Calculated properties

La2MnCoSi2 in #115; PBE; a 4.098 Å; cell length c 7.271 Å; ρ_calc 6.091 g cm⁻³; mean nearest-neighbor separation 2.584 Å; minimum distance from Mn to its nearest neighbors 2.353 Å; maximum first-shell bond length around manganese 2.353 Å